Relaxed structures from a DFT study of interstitial Si at the threading edge (a-type) dislocation in SiC (P63mc)

They can include metastable forms and reference structures, such as a clean host or a free molecule. Learned potentials proposed many of the starting structures, and made any amorphous part.

The defect in the perfect supercell (C240Si241), relaxed in r2SCAN:
481
Lattice="15.3883 -15.992 0 15.3883 15.992 0 0 0 10.0766" pbc="T T T"
Si 13.857 -13.27 0.008
Si 16.917 -13.322 0.004
Si 18.462 -10.66 0
Si 12.311 -10.628 0.004
Si 15.393 -10.637 0.003
Si 7.693 -7.978 0
Si 10.772 -7.976 0.001
Si 13.853 -7.979 0.001
Si 16.931 -7.985 0
Si 9.233 -5.321 -0.001
Si 12.312 -5.321 0
Si 15.392 -5.324 -0.001
Si 3.057 -0.007 0.002
Si 6.14 -0.007 -0.001
Si 30.746 0.009 0.007
Si 24.579 0.099 -0.001
Si 27.667 0.197 0.022
Si 4.604 2.657 0
Si 23.066 2.709 0.001
Si 26.136 2.745 0.007
Si 21.541 5.347 -0.001
Si 24.612 5.369 0.003
Si 15.499 10.553 0.021
Si 16.88 13.309 0
Si 24.571 -5.426 0.086
Si 26.114 -2.306 0.097
Si 13.643 13.537 0.065
Si 12.597 10.302 0.163
C 15.373 -15.978 1.897
C 13.849 -13.292 1.897
C 16.92 -13.319 1.892
C 18.462 -10.659 1.889
C 12.311 -10.635 1.893
C 15.39 -10.642 1.891
C 7.695 -7.981 1.888
C 10.773 -7.978 1.89
C 13.852 -7.98 1.89
C 16.93 -7.986 1.888
C 20.004 -7.996 1.886
C 24.608 -5.351 1.942
C 6.157 -5.325 1.887
C 9.233 -5.321 1.888
C 12.312 -5.321 1.888
C 15.391 -5.323 1.888
C 18.469 -5.326 1.886
C 21.545 -5.33 1.88
C 4.604 -2.665 1.888
C 7.686 -2.663 1.887
C 10.768 -2.662 1.887
C 13.85 -2.663 1.887
C 16.93 -2.664 1.887
C 20.009 -2.663 1.887
C 23.084 -2.656 1.882
C 26.152 -2.596 1.946
C 3.062 -0.001 1.891
C 6.143 -0.004 1.888
C 9.225 -0.004 1.887
C 12.308 -0.004 1.886
C 15.39 -0.004 1.886
C 18.47 -0.003 1.887
C 21.545 0.007 1.887
C 24.612 0.04 1.889
C 27.692 0.068 1.911
C 4.606 2.661 1.889
C 7.684 2.655 1.887
C 10.767 2.654 1.885
C 13.851 2.653 1.885
C 16.933 2.654 1.886
C 20.009 2.665 1.887
C 23.077 2.69 1.89
C 26.153 2.709 1.897
C 6.148 5.321 1.886
C 9.226 5.312 1.885
C 12.312 5.311 1.883
C 15.399 5.308 1.884
C 18.476 5.32 1.886
C 21.545 5.342 1.888
C 24.618 5.358 1.891
C 7.689 7.98 1.88
C 10.769 7.966 1.878
C 13.867 7.964 1.874
C 16.946 7.975 1.885
C 20.012 7.997 1.887
C 15.416 10.644 1.9
C 18.477 10.659 1.883
C 16.912 13.326 1.886
C 13.83 13.367 1.917
C 12.358 10.609 1.962
Si 15.379 -14.2 2.527
Si 13.85 -11.521 2.526
Si 16.922 -11.542 2.522
Si 9.233 -8.863 2.522
Si 12.312 -8.863 2.522
Si 15.39 -8.869 2.522
Si 18.464 -8.882 2.519
Si 21.537 -8.896 2.517
Si 7.695 -6.208 2.52
Si 10.772 -6.205 2.52
Si 13.851 -6.207 2.52
Si 16.929 -6.212 2.519
Si 20.004 -6.218 2.515
Si 23.059 -6.241 2.528
Si 18.469 -3.55 2.518
Si 21.547 -3.552 2.516
Si 6.146 -3.55 2.518
Si 9.228 -3.547 2.519
Si 12.309 -3.547 2.519
Si 15.39 -3.549 2.518
Si 24.617 -3.54 2.518
Si 1.522 -0.887 2.523
Si 4.602 -0.89 2.52
Si 7.684 -0.889 2.519
Si 10.767 -0.888 2.518
Si 13.849 -0.889 2.518
Si 16.93 -0.889 2.518
Si 20.009 -0.886 2.518
Si 23.085 -0.873 2.519
Si 3.066 1.776 2.522
Si 6.144 1.771 2.519
Si 9.226 1.77 2.518
Si 12.309 1.77 2.517
Si 15.392 1.77 2.517
Si 18.472 1.773 2.518
Si 21.547 1.786 2.52
Si 24.617 1.814 2.526
Si 27.695 1.83 2.541
Si 4.608 4.437 2.519
Si 7.685 4.43 2.518
Si 10.768 4.429 2.516
Si 13.855 4.427 2.515
Si 16.939 4.429 2.518
Si 20.013 4.441 2.519
Si 23.083 4.464 2.522
Si 26.157 4.478 2.527
Si 9.225 7.087 2.516
Si 12.318 7.085 2.512
Si 15.41 7.082 2.515
Si 18.482 7.096 2.52
Si 21.549 7.116 2.52
Si 10.771 9.734 2.522
Si 16.957 9.755 2.521
Si 20.012 9.774 2.518
Si 12.311 12.449 2.507
Si 15.377 12.441 2.508
Si 18.455 12.436 2.518
Si 29.221 -0.85 2.551
Si 26.157 -0.816 2.553
Si 13.908 9.726 2.553
C 15.378 -14.207 4.423
C 13.849 -11.527 4.419
C 16.921 -11.545 4.417
C 9.235 -8.865 4.415
C 12.312 -8.864 4.416
C 15.389 -8.871 4.415
C 18.463 -8.883 4.413
C 21.535 -8.896 4.41
C 7.695 -6.209 4.413
C 10.772 -6.205 4.414
C 13.851 -6.207 4.414
C 16.928 -6.212 4.413
C 20.001 -6.219 4.411
C 23.052 -6.243 4.399
C 18.469 -3.551 4.412
C 21.548 -3.554 4.412
C 24.619 -3.552 4.402
C 6.147 -3.55 4.413
C 9.228 -3.546 4.413
C 12.309 -3.546 4.413
C 15.39 -3.548 4.413
C 1.522 -0.89 4.419
C 4.603 -0.889 4.415
C 7.685 -0.887 4.413
C 10.767 -0.886 4.412
C 13.849 -0.887 4.412
C 16.93 -0.888 4.412
C 20.011 -0.887 4.413
C 23.088 -0.88 4.415
C 29.221 -0.877 4.439
C 26.157 -0.837 4.419
C 3.066 1.775 4.417
C 6.144 1.773 4.413
C 9.226 1.773 4.412
C 12.309 1.773 4.411
C 15.392 1.772 4.411
C 18.473 1.774 4.412
C 21.55 1.782 4.414
C 24.62 1.805 4.418
C 27.696 1.814 4.428
C 4.607 4.437 4.413
C 7.686 4.432 4.411
C 10.769 4.433 4.41
C 13.854 4.432 4.41
C 16.938 4.431 4.411
C 20.015 4.44 4.413
C 23.085 4.459 4.415
C 26.159 4.471 4.418
C 9.226 7.093 4.409
C 12.317 7.094 4.408
C 15.403 7.088 4.409
C 18.481 7.096 4.411
C 21.55 7.115 4.413
C 10.765 9.746 4.392
C 13.889 9.736 4.408
C 16.954 9.752 4.4
C 20.012 9.773 4.412
C 12.304 12.43 4.396
C 15.377 12.43 4.404
C 18.455 12.435 4.414
Si 13.847 -13.302 5.047
Si 16.918 -13.323 5.043
Si 18.461 -10.661 5.039
Si 12.311 -10.638 5.042
Si 15.388 -10.646 5.041
Si 7.696 -7.983 5.038
Si 10.773 -7.979 5.039
Si 13.851 -7.981 5.039
Si 16.928 -7.988 5.038
Si 20.002 -7.998 5.035
Si 24.594 -5.354 4.978
Si 6.156 -5.326 5.037
Si 9.232 -5.321 5.038
Si 12.311 -5.32 5.038
Si 15.39 -5.323 5.037
Si 18.466 -5.327 5.036
Si 21.537 -5.334 5.037
Si 4.604 -2.666 5.038
Si 7.686 -2.662 5.037
Si 10.768 -2.661 5.037
Si 13.849 -2.662 5.037
Si 16.93 -2.663 5.036
Si 20.009 -2.664 5.035
Si 23.086 -2.661 5.035
Si 26.161 -2.627 4.994
Si 3.063 -0.002 5.041
Si 6.143 -0.003 5.038
Si 9.226 -0.002 5.037
Si 12.308 -0.002 5.036
Si 15.39 -0.002 5.036
Si 18.471 -0.001 5.036
Si 21.548 0.006 5.037
Si 24.618 0.03 5.045
Si 4.606 2.661 5.038
Si 7.685 2.657 5.036
Si 10.768 2.657 5.035
Si 13.851 2.657 5.035
Si 16.933 2.657 5.035
Si 20.011 2.666 5.037
Si 23.082 2.685 5.04
Si 26.157 2.697 5.045
Si 6.147 5.321 5.036
Si 9.226 5.316 5.033
Si 12.312 5.317 5.033
Si 15.398 5.314 5.033
Si 18.476 5.323 5.036
Si 21.547 5.34 5.038
Si 24.621 5.353 5.04
Si 7.684 7.98 5.035
Si 10.769 7.975 5.03
Si 13.867 7.971 5.039
Si 16.944 7.981 5.034
Si 20.012 7.996 5.037
Si 12.33 10.625 4.97
Si 15.42 10.643 5.018
Si 18.473 10.655 5.037
Si 13.84 13.318 5.049
Si 16.911 13.322 5.041
Si 27.694 0.036 5.057
Si 30.763 0.005 5.054
C 24.574 -5.366 6.838
C 12.316 10.595 6.814
C 13.847 -13.302 6.933
C 16.918 -13.325 6.932
C 18.462 -10.661 6.927
C 12.31 -10.638 6.93
C 15.389 -10.646 6.929
C 7.695 -7.983 6.926
C 10.773 -7.979 6.927
C 13.852 -7.982 6.928
C 16.929 -7.988 6.926
C 20.004 -7.997 6.924
C 6.156 -5.326 6.925
C 9.232 -5.322 6.926
C 12.312 -5.321 6.926
C 15.391 -5.324 6.926
C 18.469 -5.327 6.925
C 21.544 -5.331 6.926
C 4.603 -2.666 6.927
C 7.686 -2.663 6.926
C 10.768 -2.662 6.926
C 13.85 -2.663 6.925
C 16.93 -2.664 6.925
C 20.009 -2.663 6.924
C 23.087 -2.66 6.927
C 26.155 -2.612 6.857
C 3.062 -0.003 6.929
C 6.143 -0.004 6.926
C 9.225 -0.004 6.925
C 12.308 -0.004 6.924
C 15.39 -0.004 6.924
C 18.47 -0.002 6.924
C 21.546 0.006 6.926
C 24.615 0.032 6.93
C 27.691 0.032 6.934
C 30.76 -0.002 6.943
C 4.606 2.66 6.927
C 7.684 2.655 6.924
C 10.767 2.655 6.923
C 13.85 2.654 6.923
C 16.933 2.655 6.923
C 20.009 2.665 6.925
C 23.08 2.687 6.927
C 26.155 2.7 6.93
C 6.147 5.321 6.924
C 9.225 5.312 6.921
C 12.311 5.313 6.921
C 15.398 5.311 6.921
C 18.476 5.32 6.923
C 21.546 5.34 6.925
C 24.619 5.354 6.927
C 7.688 7.98 6.922
C 10.765 7.969 6.919
C 13.863 7.969 6.926
C 16.943 7.974 6.918
C 20.011 7.996 6.924
C 15.423 10.632 6.872
C 18.472 10.655 6.924
C 13.837 13.293 6.946
C 16.91 13.321 6.934
Si 26.143 -4.455 7.253
Si 23.094 -4.446 7.541
Si 24.619 -1.747 7.545
Si 13.858 6.191 7.55
Si 9.229 8.872 7.538
Si 12.313 8.85 7.527
Si 15.408 8.868 7.549
Si 13.831 11.447 7.514
Si 16.922 11.534 7.547
Si 12.308 -12.411 7.563
Si 15.387 -12.421 7.562
Si 18.458 -12.439 7.559
Si 10.771 -9.753 7.56
Si 13.851 -9.756 7.56
Si 16.928 -9.764 7.559
Si 20.001 -9.776 7.556
Si 9.233 -7.096 7.558
Si 12.312 -7.095 7.559
Si 15.391 -7.098 7.558
Si 18.468 -7.104 7.556
Si 21.543 -7.112 7.552
Si 4.615 -4.443 7.556
Si 7.692 -4.438 7.557
Si 10.771 -4.437 7.557
Si 13.851 -4.437 7.557
Si 16.93 -4.439 7.556
Si 20.008 -4.44 7.554
Si 3.058 -1.782 7.56
Si 6.142 -1.779 7.557
Si 9.226 -1.778 7.557
Si 12.308 -1.778 7.556
Si 15.389 -1.779 7.556
Si 18.469 -1.777 7.556
Si 21.546 -1.772 7.556
Si 27.688 -1.754 7.577
Si 1.523 0.886 7.563
Si 4.602 0.883 7.559
Si 7.683 0.88 7.556
Si 10.766 0.88 7.555
Si 13.849 0.88 7.555
Si 16.93 0.881 7.556
Si 20.006 0.889 7.556
Si 23.074 0.914 7.558
Si 26.153 0.929 7.564
Si 29.229 0.915 7.566
Si 6.146 3.544 7.556
Si 9.224 3.537 7.554
Si 12.309 3.537 7.553
Si 15.393 3.537 7.554
Si 18.471 3.546 7.556
Si 21.54 3.567 7.558
Si 24.615 3.583 7.561
Si 7.687 6.203 7.553
Si 10.765 6.192 7.551
Si 16.938 6.201 7.553
Si 20.007 6.221 7.556
Si 23.08 6.236 7.558
Si 18.472 8.877 7.553
Si 21.544 8.891 7.557
Si 15.355 14.196 7.565
C 13.976 11.007 9.284
C 21.545 -7.111 9.448
C 4.624 -4.441 9.449
C 20.014 -4.439 9.449
C 23.115 -4.44 9.446
Si 26.401 -4.308 9.383
C 24.55 -1.658 9.445
C 10.765 0.875 9.45
C 13.848 0.874 9.449
C 16.929 0.876 9.45
C 9.221 3.526 9.449
C 12.308 3.525 9.448
C 15.395 3.522 9.448
C 18.471 3.537 9.45
C 13.867 6.148 9.443
C 7.684 6.192 9.447
C 10.756 6.159 9.444
C 16.949 6.173 9.447
C 12.298 8.702 9.427
C 9.22 8.836 9.443
C 15.455 8.787 9.448
C 18.481 8.874 9.449
C 16.953 11.531 9.448
C 12.904 12.043 9.431
C 12.307 -12.397 9.458
C 15.396 -12.405 9.456
C 18.459 -12.439 9.454
C 13.853 -9.751 9.455
C 16.932 -9.758 9.453
C 20.002 -9.775 9.451
C 10.77 -9.748 9.455
C 9.233 -7.094 9.452
C 12.313 -7.095 9.453
C 15.393 -7.097 9.452
C 18.47 -7.102 9.45
C 7.695 -4.438 9.451
C 10.773 -4.437 9.451
C 13.853 -4.438 9.451
C 16.933 -4.44 9.451
C 3.041 -1.784 9.454
C 6.138 -1.78 9.452
C 9.225 -1.78 9.451
C 12.308 -1.781 9.451
C 15.389 -1.781 9.45
C 18.468 -1.779 9.45
C 21.539 -1.771 9.45
C 27.613 -1.477 9.466
C 1.519 0.885 9.459
C 4.599 0.88 9.454
C 7.681 0.876 9.451
C 20.001 0.888 9.451
C 23.047 0.946 9.451
C 26.111 1.003 9.458
C 29.245 0.967 9.461
C 6.144 3.54 9.451
C 21.53 3.577 9.451
C 24.598 3.608 9.455
C 20.005 6.222 9.45
C 23.075 6.244 9.452
C 21.546 8.894 9.451
C 15.305 14.189 9.464
Si 20.003 -7.997 10.074
Si 6.159 -5.324 10.075
Si 18.472 -5.327 10.074
Si 21.551 -5.331 10.069
Si 4.595 -2.667 10.075
Si 7.683 -2.664 10.075
Si 10.767 -2.664 10.075
Si 13.849 -2.665 10.075
Si 16.929 -2.665 10.075
Si 20.006 -2.662 10.074
Si 23.082 -2.645 10.072
Si 9.224 -0.007 10.075
Si 12.307 -0.008 10.074
Si 15.389 -0.008 10.074
Si 18.467 -0.004 10.074
Si 21.538 0.012 10.075
Si 7.681 2.649 10.074
Si 10.765 2.647 10.073
Si 13.851 2.646 10.073
Si 16.934 2.648 10.074
Si 20.007 2.664 10.075
Si 6.144 5.315 10.074
Si 9.218 5.294 10.072
Si 12.31 5.294 10.071
Si 15.409 5.288 10.072
Si 18.481 5.309 10.074
Si 10.744 7.917 10.068
Si 13.903 7.901 10.056
Si 16.97 7.938 10.072
Si 7.678 7.964 10.068
Si 20.014 7.997 10.074
Si 18.488 10.654 10.071

The defect in the perfect supercell (C240Si241, charge -2), relaxed in r2SCAN:
481
Lattice="15.3883 -15.992 0 15.3883 15.992 0 0 0 10.0766" pbc="T T T"
Si 6.206 -5.418 0.013
Si 9.238 -5.328 0.001
Si 4.733 -2.852 0.038
Si 7.696 -2.666 -0.001
Si 20.026 7.948 0
Si 23.103 7.964 0.001
Si 13.687 13.235 0.049
Si 15.416 -15.723 0.056
Si 17.107 12.933 0.106
C 15.395 -15.924 1.927
C 13.847 -13.292 1.879
C 16.926 -13.258 1.879
C 12.309 -10.64 1.884
C 15.383 -10.618 1.884
C 18.467 -10.618 1.882
C 7.708 -8.009 1.892
C 10.774 -7.986 1.888
C 13.845 -7.969 1.885
C 16.924 -7.965 1.883
C 20.003 -7.968 1.883
C 23.076 -7.982 1.883
C 6.181 -5.356 1.903
C 9.24 -5.329 1.891
C 12.31 -5.315 1.887
C 15.385 -5.31 1.885
C 18.462 -5.31 1.884
C 21.538 -5.314 1.883
C 24.611 -5.326 1.883
C 4.663 -2.69 1.914
C 7.706 -2.667 1.89
C 10.772 -2.657 1.888
C 13.846 -2.653 1.886
C 16.922 -2.651 1.885
C 19.998 -2.653 1.884
C 23.072 -2.657 1.883
C 26.142 -2.664 1.88
C 3.087 0.049 1.875
C 6.153 0.01 1.875
C 9.225 0.005 1.885
C 12.303 0.006 1.885
C 15.382 0.007 1.885
C 18.462 0.007 1.885
C 21.543 0.005 1.884
C 24.623 0.004 1.882
C 27.702 0.008 1.874
C 4.618 2.705 1.874
C 7.684 2.675 1.881
C 10.76 2.667 1.884
C 13.841 2.666 1.885
C 16.922 2.665 1.886
C 20.005 2.665 1.886
C 23.087 2.664 1.885
C 26.165 2.672 1.883
C 9.222 5.334 1.883
C 12.297 5.324 1.885
C 15.381 5.323 1.886
C 18.466 5.322 1.887
C 21.551 5.32 1.888
C 24.628 5.329 1.887
C 6.153 5.356 1.881
C 10.758 7.99 1.884
C 13.834 7.979 1.887
C 16.924 7.98 1.887
C 20.017 7.973 1.891
C 12.292 10.646 1.882
C 15.371 10.631 1.885
C 18.483 10.626 1.89
C 13.811 13.305 1.931
C 16.968 13.272 1.956
Si 15.399 -14.159 2.531
Si 13.85 -11.522 2.514
Si 16.927 -11.502 2.519
Si 9.241 -8.887 2.521
Si 12.311 -8.867 2.518
Si 15.385 -8.853 2.517
Si 18.464 -8.853 2.515
Si 21.539 -8.866 2.514
Si 7.707 -6.229 2.531
Si 10.773 -6.21 2.52
Si 13.846 -6.198 2.518
Si 16.923 -6.195 2.515
Si 20.001 -6.198 2.515
Si 23.076 -6.208 2.514
Si 6.181 -3.569 2.542
Si 9.234 -3.55 2.522
Si 12.306 -3.541 2.518
Si 15.383 -3.537 2.517
Si 18.461 -3.537 2.515
Si 21.538 -3.541 2.515
Si 24.612 -3.548 2.514
Si 1.557 -0.888 2.464
Si 4.615 -0.885 2.49
Si 7.681 -0.887 2.514
Si 10.76 -0.881 2.517
Si 13.841 -0.878 2.517
Si 16.922 -0.877 2.516
Si 20.003 -0.878 2.515
Si 23.085 -0.882 2.514
Si 26.166 -0.887 2.509
Si 29.248 -0.88 2.5
Si 3.075 1.821 2.507
Si 6.139 1.786 2.508
Si 9.217 1.781 2.514
Si 12.299 1.782 2.516
Si 15.381 1.783 2.516
Si 18.464 1.783 2.516
Si 21.547 1.781 2.515
Si 24.629 1.779 2.514
Si 27.71 1.786 2.509
Si 7.682 4.45 2.513
Si 10.758 4.442 2.515
Si 13.84 4.443 2.516
Si 16.923 4.443 2.517
Si 20.007 4.442 2.518
Si 23.09 4.44 2.518
Si 26.168 4.447 2.516
Si 4.612 4.47 2.512
Si 9.221 7.11 2.514
Si 12.298 7.102 2.517
Si 15.381 7.104 2.517
Si 18.468 7.103 2.519
Si 21.553 7.098 2.522
Si 10.76 9.768 2.515
Si 13.835 9.761 2.519
Si 16.929 9.765 2.518
Si 20.02 9.754 2.525
Si 12.284 12.423 2.526
Si 15.384 12.418 2.512
Si 18.513 12.407 2.54
C 15.393 -14.161 4.404
C 13.85 -11.522 4.408
C 16.925 -11.502 4.408
C 9.242 -8.885 4.414
C 12.313 -8.867 4.411
C 15.385 -8.851 4.409
C 18.463 -8.851 4.408
C 21.536 -8.865 4.407
C 7.707 -6.227 4.422
C 10.776 -6.21 4.414
C 13.848 -6.197 4.411
C 16.923 -6.193 4.409
C 19.999 -6.197 4.408
C 23.072 -6.208 4.408
C 6.175 -3.566 4.425
C 9.236 -3.55 4.417
C 12.308 -3.54 4.413
C 15.384 -3.536 4.411
C 18.46 -3.536 4.41
C 21.536 -3.54 4.409
C 24.607 -3.549 4.408
C 1.547 -0.882 4.365
C 4.612 -0.882 4.384
C 7.685 -0.885 4.411
C 10.764 -0.881 4.412
C 13.843 -0.877 4.411
C 16.922 -0.876 4.41
C 20.002 -0.877 4.41
C 23.083 -0.881 4.409
C 26.164 -0.886 4.407
C 29.241 -0.883 4.392
C 3.07 1.826 4.382
C 6.143 1.788 4.405
C 9.22 1.782 4.409
C 12.301 1.783 4.411
C 15.382 1.784 4.411
C 18.464 1.783 4.411
C 21.546 1.782 4.41
C 24.628 1.781 4.409
C 27.708 1.787 4.407
C 10.759 4.444 4.41
C 13.841 4.444 4.411
C 16.924 4.444 4.412
C 20.007 4.442 4.412
C 23.09 4.441 4.412
C 26.168 4.448 4.41
C 4.611 4.472 4.405
C 7.682 4.451 4.408
C 9.219 7.11 4.409
C 12.297 7.103 4.411
C 15.382 7.105 4.412
C 18.468 7.103 4.414
C 21.554 7.1 4.416
C 10.755 9.767 4.409
C 13.836 9.763 4.412
C 16.929 9.768 4.417
C 20.018 9.758 4.419
C 12.274 12.419 4.403
C 15.376 12.42 4.392
C 18.506 12.411 4.41
Si 15.406 -15.959 4.984
Si 13.856 -13.303 5.035
Si 16.931 -13.286 5.033
Si 12.314 -10.645 5.034
Si 15.387 -10.63 5.033
Si 18.464 -10.63 5.032
Si 7.702 -7.999 5.041
Si 10.774 -7.986 5.037
Si 13.847 -7.974 5.035
Si 16.924 -7.97 5.033
Si 20.001 -7.973 5.032
Si 23.075 -7.985 5.032
Si 9.234 -5.326 5.042
Si 12.307 -5.316 5.037
Si 15.384 -5.311 5.035
Si 18.462 -5.311 5.033
Si 21.539 -5.316 5.032
Si 24.614 -5.326 5.032
Si 4.628 -2.659 5.045
Si 7.691 -2.664 5.048
Si 10.765 -2.657 5.038
Si 13.843 -2.652 5.036
Si 16.922 -2.651 5.034
Si 20.001 -2.652 5.033
Si 23.078 -2.657 5.032
Si 26.152 -2.666 5.034
Si 3.075 0.034 4.992
Si 6.135 0.003 5.033
Si 9.216 0.004 5.035
Si 12.299 0.007 5.035
Si 15.381 0.01 5.035
Si 18.463 0.01 5.034
Si 21.546 0.007 5.033
Si 24.629 0.003 5.032
Si 27.713 0.003 5.029
Si 4.604 2.688 5.029
Si 7.677 2.671 5.032
Si 10.757 2.668 5.034
Si 13.839 2.67 5.035
Si 16.923 2.671 5.035
Si 20.006 2.669 5.035
Si 23.09 2.667 5.034
Si 26.171 2.669 5.032
Si 6.147 5.348 5.031
Si 9.219 5.334 5.033
Si 12.298 5.33 5.034
Si 15.382 5.333 5.036
Si 18.465 5.332 5.037
Si 21.55 5.329 5.037
Si 24.629 5.332 5.036
Si 10.759 7.994 5.033
Si 13.839 7.993 5.036
Si 16.926 7.998 5.04
Si 20.012 7.991 5.041
Si 12.297 10.653 5.037
Si 15.384 10.658 5.04
Si 13.828 13.311 4.989
Si 16.95 13.307 4.974
Si 6.162 -5.335 5.052
Si 18.48 10.655 5.053
C 3.083 0.062 6.833
C 16.938 13.278 6.814
C 15.395 -15.94 6.851
C 13.848 -13.298 6.92
C 16.924 -13.278 6.911
C 12.309 -10.642 6.921
C 15.382 -10.622 6.918
C 18.464 -10.621 6.917
C 7.702 -8.003 6.927
C 10.773 -7.986 6.925
C 13.845 -7.97 6.922
C 16.923 -7.966 6.921
C 20.002 -7.969 6.92
C 23.076 -7.982 6.92
C 6.157 -5.338 6.932
C 9.235 -5.327 6.929
C 12.307 -5.315 6.925
C 15.384 -5.31 6.923
C 18.462 -5.31 6.921
C 21.538 -5.315 6.921
C 24.612 -5.325 6.92
C 7.693 -2.662 6.934
C 10.768 -2.656 6.926
C 13.844 -2.652 6.924
C 16.922 -2.651 6.923
C 19.999 -2.653 6.921
C 23.074 -2.657 6.92
C 26.146 -2.663 6.919
C 4.62 -2.644 6.913
C 6.147 0.012 6.924
C 9.223 0.006 6.924
C 12.302 0.007 6.924
C 15.382 0.007 6.923
C 18.462 0.007 6.923
C 21.543 0.006 6.922
C 24.623 0.005 6.921
C 27.705 0.007 6.921
C 4.614 2.701 6.915
C 7.685 2.676 6.92
C 10.761 2.667 6.922
C 13.841 2.666 6.923
C 16.923 2.666 6.923
C 20.005 2.665 6.923
C 23.086 2.665 6.922
C 26.164 2.672 6.921
C 9.223 5.335 6.921
C 12.299 5.325 6.922
C 15.382 5.325 6.924
C 18.466 5.324 6.925
C 21.549 5.323 6.925
C 24.627 5.331 6.923
C 6.152 5.355 6.918
C 10.759 7.992 6.921
C 13.837 7.982 6.922
C 16.925 7.985 6.928
C 20.013 7.98 6.928
C 15.38 10.644 6.924
C 18.479 10.644 6.938
C 12.296 10.65 6.921
C 13.805 13.305 6.853
Si 15.4 14.21 7.303
Si 15.389 -12.401 7.548
Si 18.463 -12.403 7.546
Si 27.698 -1.78 7.543
Si 1.556 0.911 7.541
Si 4.59 0.904 7.536
Si 29.254 0.906 7.541
Si 6.148 3.575 7.548
Si 13.846 11.543 7.545
Si 12.312 -12.42 7.552
Si 10.771 -9.762 7.555
Si 13.845 -9.746 7.553
Si 16.924 -9.743 7.551
Si 20.004 -9.746 7.55
Si 9.232 -7.102 7.558
Si 12.306 -7.09 7.556
Si 15.384 -7.085 7.553
Si 18.463 -7.086 7.552
Si 21.541 -7.09 7.552
Si 4.607 -4.421 7.589
Si 7.685 -4.442 7.561
Si 10.765 -4.432 7.558
Si 13.843 -4.427 7.555
Si 16.922 -4.426 7.554
Si 20.001 -4.428 7.553
Si 23.079 -4.432 7.552
Si 26.155 -4.441 7.551
Si 3.008 -1.756 7.555
Si 6.129 -1.773 7.558
Si 9.22 -1.772 7.558
Si 12.302 -1.768 7.556
Si 15.382 -1.767 7.555
Si 18.461 -1.767 7.554
Si 21.54 -1.769 7.553
Si 24.616 -1.773 7.553
Si 7.675 0.893 7.553
Si 10.757 0.891 7.554
Si 13.84 0.892 7.554
Si 16.922 0.893 7.554
Si 20.004 0.892 7.554
Si 23.087 0.89 7.553
Si 26.169 0.892 7.552
Si 9.22 3.557 7.552
Si 12.298 3.552 7.554
Si 15.381 3.553 7.555
Si 18.464 3.552 7.555
Si 21.548 3.55 7.555
Si 24.627 3.555 7.553
Si 7.689 6.233 7.552
Si 10.761 6.217 7.553
Si 13.838 6.21 7.555
Si 16.924 6.213 7.557
Si 20.009 6.209 7.558
Si 23.088 6.215 7.557
Si 9.228 8.891 7.552
Si 12.301 8.876 7.554
Si 15.378 8.873 7.558
Si 18.473 8.871 7.564
Si 21.549 8.879 7.561
Si 16.941 11.536 7.57
C 2.604 -1.193 9.212
C 12.288 -12.394 9.445
C 15.351 -12.337 9.441
C 18.485 -12.348 9.441
C 10.764 -9.755 9.449
C 13.831 -9.724 9.447
C 16.923 -9.727 9.446
C 20.014 -9.727 9.444
C 12.304 -7.084 9.45
C 15.383 -7.08 9.448
C 18.464 -7.08 9.447
C 21.544 -7.084 9.446
C 13.846 -4.426 9.45
C 16.923 -4.425 9.448
C 20 -4.427 9.447
C 23.074 -4.432 9.446
C 26.143 -4.445 9.446
C 3.193 -2.532 9.367
C 15.382 -1.768 9.449
C 18.458 -1.768 9.448
C 21.529 -1.77 9.447
C 24.587 -1.772 9.445
C 27.621 -1.772 9.438
C 7.681 0.893 9.446
C 10.761 0.889 9.449
C 13.841 0.888 9.449
C 16.921 0.888 9.449
C 20.001 0.888 9.448
C 23.08 0.888 9.447
C 26.155 0.897 9.445
C 4.636 0.978 9.439
C 29.201 0.973 9.439
C 1.51 1.155 9.434
C 12.298 3.542 9.448
C 15.38 3.541 9.449
C 18.463 3.54 9.45
C 21.547 3.539 9.449
C 6.17 3.602 9.441
C 9.225 3.556 9.447
C 24.622 3.551 9.448
C 7.696 6.241 9.446
C 10.759 6.208 9.447
C 13.829 6.182 9.449
C 12.285 8.849 9.447
C 15.351 8.797 9.449
C 9.226 8.891 9.446
C 16.903 11.255 9.445
C 13.807 11.475 9.443
C 9.236 -7.107 9.453
C 4.706 -4.616 9.469
C 7.707 -4.454 9.458
C 10.773 -4.432 9.452
C 6.161 -1.788 9.456
C 9.235 -1.773 9.452
C 12.307 -1.769 9.45
C 16.921 6.186 9.451
C 20.016 6.178 9.451
C 23.094 6.194 9.451
C 18.49 8.787 9.452
C 21.579 8.813 9.454
Si 15.528 14.209 9.459
Si 13.828 -13.261 10.064
Si 16.914 -13.159 10.067
Si 12.302 -10.63 10.071
Si 15.369 -10.596 10.07
Si 18.476 -10.602 10.069
Si 10.77 -7.983 10.075
Si 13.84 -7.962 10.073
Si 16.924 -7.963 10.071
Si 20.007 -7.965 10.07
Si 23.08 -7.981 10.07
Si 12.306 -5.313 10.075
Si 15.383 -5.31 10.073
Si 18.462 -5.311 10.072
Si 21.54 -5.314 10.071
Si 24.613 -5.326 10.07
Si 10.767 -2.656 10.075
Si 13.843 -2.653 10.074
Si 16.92 -2.652 10.072
Si 19.996 -2.654 10.072
Si 23.066 -2.657 10.071
Si 26.122 -2.661 10.067
Si 6.122 0.005 10.065
Si 9.215 0.004 10.071
Si 12.299 0.005 10.073
Si 15.38 0.006 10.073
Si 18.462 0.005 10.072
Si 21.542 0.004 10.071
Si 24.621 0.003 10.069
Si 27.704 0.009 10.061
Si 3.016 0.244 10.072
Si 4.631 2.728 10.062
Si 7.681 2.672 10.067
Si 10.757 2.663 10.072
Si 13.839 2.662 10.073
Si 16.922 2.662 10.073
Si 20.005 2.661 10.073
Si 23.086 2.661 10.072
Si 26.162 2.672 10.069
Si 9.222 5.331 10.07
Si 12.294 5.314 10.072
Si 15.378 5.315 10.073
Si 18.466 5.315 10.074
Si 21.553 5.311 10.075
Si 24.628 5.324 10.074
Si 6.159 5.362 10.068
Si 10.755 7.982 10.071
Si 13.823 7.953 10.073
Si 16.921 7.961 10.072
Si 12.285 10.625 10.068
Si 15.342 10.561 10.073
Si 18.509 10.551 10.072
